When AlB2-type NbB2 (space group P6/mmm) is calculated with r2SCAN meta-GGA, the enthalpy of formation is -0.75 eV per atom. In experiments on it, the formation enthalpy is -251.2 kJ/mol (298 K).
We ran r2SCAN meta-GGA on the (011) surface of orthorhombic Cr2B (non-spin-polarized) and found that its E_surf is 3.59 J m⁻².
When Ba4Pt3O9 (space group P1, No. 1) is calculated with r²SCAN+rVV10, the modulus of elasticity in shear is 44 GPa and the Young's modulus is 116 GPa.
We ran RPBE on the (011) surface of Ta5Ga2Sn (space group Fmmm, No. 69) (slab: large) and found that its DFT-RPBE adsorption energy E_ads of H is -1.069 eV.
When In2AsTe (space group P4/mmm) is calculated with r²SCAN+rVV10, the enthalpy of formation is -0.24 eV per atom.
We ran r2SCAN meta-GGA on LaMoO4 (space group P2_1/c, No. 14) and found that its net spin moment is 0.00 μB per atom.
When IrAl15Bi8As8 (space group C2) is calculated with r²SCAN+rVV10, the mean atomic volume is 26.6 Å³ per atom.
When Zr3PtC (space group Cmcm, No. 63) is calculated with r2SCAN meta-GGA, the modulus of elasticity in shear is 80 GPa and the Young's modulus is 207 GPa.
When ZrTiGe (space group P4/nmm, No. 129) (non-spin-polarized) is calculated with r2SCAN meta-GGA, the mean atomic volume is 18.1 Å³ per atom.
When ScCrGe2 (space group Pbam, No. 55) is calculated with r²SCAN+rVV10, the modulus of elasticity in shear is 78 GPa and the Young's modulus is 186 GPa.
We ran r²SCAN+D4 on Sb3Te2 (space group C2/m, No. 12) and found that its incompressibility is 24 GPa.
When orthorhombic LaYO3 is calculated with r²SCAN+rVV10, the enthalpy of formation is -3.83 eV per atom.
When pyrochlore Ca2Nb2O7 is calculated with r2SCAN meta-GGA, the self-trapped electron level depth is 0.79 eV, the stabilization energy due to electron self-trapping is 0.17 eV and the electron self-trapping energy at a metal or metalloid site is 0.17 eV.
When the (011) surface of PtGe2Si21O48 (space group C2, No. 5) is calculated with r2SCAN meta-GGA, the E_surf is 1.21 J m⁻².
We ran r2SCAN meta-GGA on Cd3BeS4 (space group I-42m) and found that its net spin moment is 0.00 μB per atom.
We ran r2SCAN meta-GGA on Ag24ReP23S24 (space group Cm) (remark: the magnetic order is undecided) and found that its maximum atomic magnetic moment μ_max is 0.82 μ_B, its magnetization is 0.02 T and its energy advantage of parallel spin alignment over the best alternative arrangement is 0.0 meV per magnetic atom.